DFT (r2SCAN) predicts that a Zn atom (neighbours O at 1.90, 1.99 and 2.06 Å; nearest metal Zn at 2.73 Å; 1.7 Å from the defect) with the most spin in its sphere at an O vacancy (charge +1; the missing O was bonded to 1 Ga and 2 Zn; nearest metals Zn at 1.7 Å, Zn at 1.8 Å, Ga at 2.5 Å, Zn at 2.7 Å and Zn at 2.8 Å) in amorphous gallium-zinc oxide (1:5 Ga:Zn) (remark: not checked against measurements; a learned potential made the glass; the isotropic part lacks core polarization; this form is never the stable one in HSE06) has an isotropic HFCC of ⁶⁷Zn of 323 MHz, a principal value of A(⁶⁷Zn) with the smallest magnitude of 310 MHz, an intermediate-magnitude principal component of the zinc-67 hyperfine interaction of 313 MHz and a ⁶⁷Zn hyperfine coupling Azz (largest-magnitude principal value) of 346 MHz.
HSE06 on r2SCAN geometries predicts that a Zn atom (neighbours O at 1.87, 1.94, 2.04 and 2.28 Å; nearest metal Zn at 2.84 Å; 3.22 Å from the defect) at an O vacancy (charge +1; the missing O was bonded to 1 Ga and 2 Zn; nearest metals Ga at 1.5 Å, Zn at 2.1 Å, Zn at 2.2 Å, Ga at 2.9 Å and Ga at 3.2 Å) in amorphous gallium-zinc oxide (1:1 Ga:Zn) (remark: not checked against measurements; a learned potential made the glass; the isotropic part lacks core polarization; this form is never the stable one in HSE06) has an isotropic HFCC of ⁶⁷Zn of 14.8 MHz, a principal value of A(⁶⁷Zn) with the smallest magnitude of 14.1 MHz, an intermediate-magnitude principal component of the zinc-67 hyperfine interaction of 14.4 MHz and a ⁶⁷Zn hyperfine coupling Azz (largest-magnitude principal value) of 15.7 MHz.
LAK on r2SCAN geometries predicts that a Zn atom (neighbours O at 1.92, 2.04, 2.08 and 2.11 Å; nearest metal Zn at 2.76 Å; 1.85 Å from the defect) at an O vacancy (charge +1; the missing O was bonded to 4 Zn; nearest metals Zn at 1.8 Å, Zn at 1.9 Å, Zn at 2.0 Å, Zn at 3.0 Å and Zn at 3.3 Å) in amorphous In-Ga-Zn oxide (In:Ga:Zn = 1:1:4) (remark: not checked against measurements; a learned potential made the glass; it may ionize in a larger cell; the isotropic part lacks core polarization; this form is never the stable one in HSE06) has an isotropic HFCC of ⁶⁷Zn of 17.2 MHz, a principal value of A(⁶⁷Zn) with the smallest magnitude of 13.1 MHz, an intermediate-magnitude principal component of the zinc-67 hyperfine interaction of 16.2 MHz and a ⁶⁷Zn hyperfine coupling Azz (largest-magnitude principal value) of 22.4 MHz.
HSE06 on r2SCAN geometries predicts that a Zn atom (neighbours O at 1.84, 1.85 and 2.06 Å; nearest metal In at 2.81 Å; 1.91 Å from the defect) at an O vacancy (charge +1; the missing O was bonded to 3 In and 1 Zn; nearest metals Zn at 1.9 Å, In at 2.1 Å, In at 2.4 Å, In at 2.7 Å and Zn at 3.6 Å) in amorphous In-Ga-Zn-O (In:Ga:Zn = 1:1:2) (remark: not checked against measurements; a learned potential made the glass; it may ionize in a larger cell; the isotropic part lacks core polarization; this form is never the stable one in HSE06) has an isotropic HFCC of ⁶⁷Zn of 35.1 MHz, a principal value of A(⁶⁷Zn) with the smallest magnitude of 26.1 MHz, an intermediate-magnitude principal component of the zinc-67 hyperfine interaction of 33.5 MHz and a ⁶⁷Zn hyperfine coupling Azz (largest-magnitude principal value) of 45.6 MHz.